* Ag3SbI6 (space group R3, No. 146): at 0 K, r2SCAN+rVV10 largest linear electro-optic coefficient at constant strain 12.16 pm/V, maximum clamped electro-optic figure of merit n³r 182.4 pm/V, clamped n³r/ε in the optimal direction (ε parallel to the applied field) 17.46 pm/V
* ThGeSiN4 (space group I-4, No. 82): DFT (r2SCAN) volume per atom 13.4 Å³/atom
* cesium lead chloride (space group R-3c, No. 167): r2SCAN+rVV10 magnetization M 0.00 μB/atom
* Ca3In2As4 (space group Pnnm, No. 58): r2SCAN+rVV10 calculated minimum direct energy gap 0.66 eV
* Dy2Hg2Sn (space group P4/mbm, No. 127): DFT (PBEsol) volume per atom 24.6 Å³/atom
* Cr2O3 (space group R-3c): r2SCAN+U calculated bandgap 3.03 eV; vs experiment: band gap 3.4 eV
* Y2Br3Cl3 (space group R3, No. 146): r2SCAN+rVV10 volume per atom 32.2 Å³/atom
* LiNO3·H2O (space group P1, No. 1), wavelength: 532: crystal optics for second-harmonic generation (r2SCAN's bands, shifted to HSE06's gap) 532 nm birefringence 0.184, shortest phase-matched second-harmonic wavelength 228 nm
* InSn2Cl5 (space group P2_1/c, No. 14): DFT (r2SCAN) pressure derivative of the average refractive index (dn/dP) 142.97 10⁻³ per GPa, stress-optical constant C_max 56.1 per TPa, maximum acousto-optic figure of merit M2 for longitudinal waves 455.07 10⁻¹⁵ s³/kg, maximum n⁷p²/(ρv) for Brillouin scattering 2624.1 10⁻⁹ m² s/kg
* CuAlGeSiAs4 (space group I-4): DFT (r2SCAN) magnetization M 0.00 μB/atom
* SrZn (space group P6_3/mmc, No. 194): DFT (r2SCAN) E_form -0.18 eV/atom
* KHgSb (space group P4/nmm, No. 129): DFT (r2SCAN) E_form -0.38 eV/atom
* SrNiSb (space group P-6m2, No. 187): anisotropic Eliashberg theory in PBEsol Tc (aniso. Eliashberg) 0.0 K
* NaTh2S6 (space group Pmm2): r2SCAN+rVV10 volume per atom 25.4 Å³/atom
* LiSn(NH2)3 (space group P2_1/c, No. 14): r2SCAN+rVV10 calculated bandgap 3.13 eV
* V3Re3OsSi (space group R-3m, No. 166): DFT (r2SCAN) calculated bandgap 0.00 eV